r²SCAN gives TaWMoN3 (R3) (-1.5% biaxial strain in the (0001) plane) a minimum optical phonon frequency ω_min at the Γ point (imaginary modes negative) of 160.7 cm^-1.
PET-OMat-S (machine-learned potential) gives 4H-Ge (P63/mmc) (+2.4% biaxial strain in the (0001) plane, other dimensions held) (remark: without LO-TO splitting) a top zone-centre optical mode of 265 cm^-1. As measured, unstrained Ge (diamond, Fd-3m) has a highest zone-centre phonon of 300.6 cm⁻¹ (Raman).